First-principles data

compound  system  functional  remark  result
BOH* → OH* + B* on Mo(111)  -  optB88-vdW//rev-vdW-DF2  not checked against measurements  reaction energy relative to isolated adsorbed species, without coadsorbate interactions -0.04 eV
the reaction Ru(acac)2* → Ru(CH3C(O)CHC(CH2)O)(acac)* + H* on Ru(0001)  acac: acetylacetonate  rev-vdW-DF2  this method puts whole depositions too far uphill  reaction energy relative to isolated adsorbed species, without coadsorbate interactions -0.67 eV
hydroxylated bixbyite In2O3(111), with 3.4 bridging OH per nm²  reaction OH* + MeSO3H → O3SMe* + H2O (surface group's replacement), 1.78 nm² cell  r²SCAN+rVV10  not checked against measurements; the product isn't quite the equation's  E(separated products) − E(separated reactants) -1.54 eV; reaction energy from separated reactants to adsorbed products, before desorption -2.59 eV; energy needed to release the adsorbed product into the gas phase 1.05 eV
*Al(CH3CH(CH2)CH3)2F → *Al(CH3CH(CH2)CH3)2 + *F on CoAl(110) (Al/Co termination)  -  rev-vdW-DF2  this method puts whole depositions too far uphill  reaction energy relative to isolated adsorbed species, without coadsorbate interactions 0.50 eV
surface decomposition of AlH3* to AlH2* + H* on the Al termination of θ-CuAl2(001)  -  rev-vdW-DF2  this method puts whole depositions too far uphill  reaction energy relative to isolated adsorbed species, without coadsorbate interactions 0.17 eV
Si(100)-2×1:H, with a single H on every dimer atom  reaction EtOH → OEt* + H* (by O-H scission, opening one of the surface's Si-Si bonds; EtOH = ethanol), 1.18 nm² surface unit cell  rev-vdW-DF2//r²SCAN+rVV10  not checked against measurements  reaction energy from the separated reactants to the adsorbed products -0.88 eV
methylated amorphous SiO2 with 2.8 Si-CH3/nm² and 1.4 OH/nm² (model of SiOCH)  reaction [C4H9O3P]H* + MoO2Cl2 → [C4H9O3P]MoO2Cl* + HCl at a full inhibitor layer of butylphosphonic acid (bound by BuPO3H2 + OH* → PC4H10O3* + H2O; 0.7 per nm²), 1.45 nm² surface unit cell  ωB97M-V//r²SCAN+rVV10  not checked against measurements; one patch of a glass that a learned potential made; the slab may have a lower form  E(separated products) − E(separated reactants) -0.15 eV
OCHNCH(O)CO* → OCHNCHCO* + O* on Cu(111)  -  rev-vdW-DF2  not checked against measurements  reaction energy relative to isolated adsorbed species, without coadsorbate interactions 0.34 eV
CCO(a) → CO(a) + C(a) on the iridium (211) surface  -  rev-vdW-DF2  not checked against measurements  reaction energy relative to isolated adsorbed species, without coadsorbate interactions -1.06 eV
clean GaAs(110)  reaction Ga(CH3)3(g) → Ga(CH3)2* + CH3* (dissociative adsorption; Ga(CH3)2 goes to the As atom and CH3 to the Ga atom) at two bonded surface atoms (bare Ga and bare As), 1.35 nm² cell  RPBE//r²SCAN+rVV10  not checked against measurements  energy change on going from the separated reactants to the product -0.08 eV
splitting of chemisorbed SiI2CH3 into adsorbed SiICH3 and an iodine adatom on Si-terminated WSi2(112) with the tetragonal structure  -  r²SCAN+rVV10//rev-vdW-DF2  not checked against measurements  reaction energy relative to isolated adsorbed species, without coadsorbate interactions -0.57 eV
CHC(a) → CH(a) + C(a) on the nickel (111) surface  -  optB88-vdW//rev-vdW-DF2  not checked against measurements  reaction energy relative to isolated adsorbed species, without coadsorbate interactions 0.42 eV
scission of surface-bound PO into adsorbed O and P on the Si-terminated (011) plane of IrSi (Miller indices referred to axes with b < a < c)  -  RPBE//rev-vdW-DF2  not checked against measurements  reaction energy relative to isolated adsorbed species, without coadsorbate interactions 1.22 eV
AlH(CH3)2Br* dissociation to Al(CH3)2Br* + H* on the Al3Sc(111) surface exposing both Al and Sc  -  r²SCAN+rVV10//rev-vdW-DF2  this method puts whole depositions too far uphill  reaction energy relative to isolated adsorbed species, without coadsorbate interactions -0.28 eV
organosilicate glass (SiCOH) with CH3/Si = 2/3 (Si27C18O45H54 model)  reaction Si-CH3 + H2O → Si-OH + CH4 of one molecule with one Si-CH3 bond, 3 typical bonds, averaged  PBE0-D3(BJ) on r²SCAN+rVV10 geometries  the same calculation in r2SCAN+rVV10 missed its lab check on reaction energies; the glass is a bond-switching model  reaction energy (relative to the gas-phase molecule and pristine glass, by-product in the gas phase, negative if exothermic) -1.08 eV
the reaction SiH3OC(CH3)(CHC(CH3)(O))* → acac* + SiH3* on Co(0001)  acac: acetylacetonate  r²SCAN+rVV10//rev-vdW-DF2  not checked against measurements; a lower, chelated state may have been missed  reaction energy relative to isolated adsorbed species, without coadsorbate interactions -1.95 eV
hydroxylated monoclinic ZrO2 (-111) surface with a bridging OH density of 4.5 nm⁻²  reaction [C2H5O]* + Hf(NMe2)4 → NMe2* + [C2H5O]Hf(NMe2)3 (Hf(NMe2)4 = tetrakis(dimethylamido)hafnium) at a full inhibitor layer of ethanol (bound by EtOH + OH* → C2H5O* + H2O; 4.5 per nm²), less one molecule per cell,, 1.33 nm² surface unit cell  r²SCAN+rVV10  not checked against measurements  E(separated products) − E(separated reactants) 2.01 eV
reaction SiCH3* + H* → CH4* + Si* on Si-terminated tetragonal MoSi2(112) precovered with 14.5 O per nm²  1.24 nm² surface supercell  optB88-vdW//rev-vdW-DF2  not checked against measurements; the surface itself rearranges; the layer rearranges into a higher form than its reference, and a lower one may exist; the layer has a lower arrangement that the search missed; may include a further rebuilding of the surface; the products may have a lower form, or attract  reaction energy relative to isolated adsorbed species, without coadsorbate interactions 1.10 eV
elementary step CH3C(CH2)(CH3)N* + * → CH3C(CH2)CH3* + N* on Al3Ta(110) with Al termination  -  RPBE//rev-vdW-DF2  not checked against measurements  reaction energy relative to isolated adsorbed species, without coadsorbate interactions 0.03 eV
the reaction Si3H8* → SiH3SiH2* + SiH3* on Si-terminated NiSi2(111)  -  r²SCAN+rVV10//rev-vdW-DF2  not checked against measurements  reaction energy relative to isolated adsorbed species, without coadsorbate interactions -1.22 eV
SiHCl* dissociation to SiCl* and H* on NiSi(010) with mixed Ni/Si termination (indexed with b < a < c)  -  rev-vdW-DF2  not checked against measurements  reaction energy relative to isolated adsorbed species, without coadsorbate interactions -0.30 eV
NH2/NH-terminated amorphous Si3N4 (4.3 NH2/nm², 4.3 NH/nm²)  reaction N-H* + Hf(NMe2)4 → N-Hf(NMe2)3* + HNMe2 (Hf(NMe2)4 = tetrakis(dimethylamido)hafnium) at a full inhibitor layer of butyltrihydroxysilane (bound by Si(nBu)(OH)3 + NH2* → SiC4H11O3* + NH3; 3.4 per nm²), less one molecule per cell,, 1.16 nm² surface unit cell  r²SCAN+rVV10  not checked against measurements; its edge-sharing tetrahedra may be unusually reactive; one patch of a glass that a learned potential made; the reference layer relaxed to a lower form; the slab has a lower form  reaction energy from the separated reactants to the adsorbed products -0.18 eV
clean (100) surface of TiN  reaction MoCl5 → MoCl4* + Cl* at a full inhibitor layer of ethanol (bound by EtOH → C2H5O* + ½ H2; 6.7 per nm²), less one molecule per cell,, 1.78 nm² surface unit cell  rev-vdW-DF2//r²SCAN+rVV10  not checked against measurements; a product has no bond to the surface, and might desorb; its electronic state is in doubt  reaction energy from the separated reactants to the adsorbed products -1.69 eV
(010)-oriented β-Ga2O3 with a hydroxylated surface, 5.8 terminal and 5.8 bridge-bonded OH per nm²  reaction O-H* + Zr(NMe2)4 → O-Zr(NMe2)3* + HNMe2 (first ligand exchange), surface cell area 1.37 nm²  rev-vdW-DF2//r²SCAN+rVV10  not checked against measurements  E(separated products, best site found) − E(separated reactants) -1.99 eV
hydrogenated amorphous silicon carbide (SiC:H) with 42% H (modelled as Si40C44H60)  reaction Si-CH3 + HF → Si-F + CH4 of one molecule with one Si-CH3 bond, lowest found in a search over such bonds  r²SCAN+rVV10  this method missed its lab check on reaction energies; the glass is a bond-switching model  reaction energy (relative to the gas-phase molecule and pristine glass, by-product in the gas phase, negative if exothermic) -1.87 eV
surface reaction WOF4(ads) + AlH2(ads) → WOF3(ads) + AlH2F(ads) on W(110)  -  optB88-vdW//rev-vdW-DF2  this method puts whole depositions too far uphill  reaction energy relative to isolated adsorbed species, without coadsorbate interactions -1.74 eV
clean Si(001)-2x1 with its in-plane lattice constant changed by −1.5%  reaction Bi (second layer) + Si (top layer) → Bi (top layer) + Si (second layer) (direct exchange between the top two layers; the two bonded atoms swap places directly, with no adatom or vacancy to help), surface cell area 2.29 nm²  HSE06-D3(BJ)//r²SCAN+rVV10  not checked against measurements; its electronic state is in doubt  net energy change on reaction, ΔE -1.61 eV
GaSb(110) surface without adsorbates  reaction Mg (adatom) + Ga (top layer) → Mg (top layer) + Ga (adatom) (an adatom's exchange into the top layer), surface cell area 1.58 nm²  rev-vdW-DF2//r²SCAN+rVV10  not checked against measurements  net energy change on reaction, ΔE 0.14 eV; reaction energy for forming the product at the most favorable site found 0.03 eV
Pt(111) with a terrace Br density of 0.9 per nm²  etch step *PtBr + *Br → PtBr2(g) (the Pt is an adatom, and takes Br from the terrace), surface unit cell of 1.07 nm²  r²SCAN+rVV10  not checked against measurements; its electronic state is in doubt  ΔE to the adsorbed final state, prior to desorption -0.10 eV
hydrogen transfer from adsorbed SiH2Cl2 to the Si-terminated HfSi(210) surface (b < c < a setting) to form adsorbed SiHCl2  -  RPBE//rev-vdW-DF2  not checked against measurements  reaction energy relative to isolated adsorbed species, without coadsorbate interactions -0.15 eV
the reaction Al(CH3CH(CH2)CH3)(CH2CHCH2)* → Al(CH3CH(CH2)CH3)* + CH2CHCH2* on Al/Rh-terminated RhAl(110)  -  r²SCAN+rVV10//rev-vdW-DF2  this method puts whole depositions too far uphill  reaction energy relative to isolated adsorbed species, without coadsorbate interactions -0.48 eV
the reaction SiHF3* → SiHF2* + F* on Ru/Si-terminated CsCl-type RuSi(110)  -  RPBE//rev-vdW-DF2  not checked against measurements; a pose with a barely broken bond is lower  reaction energy relative to isolated adsorbed species, without coadsorbate interactions -0.23 eV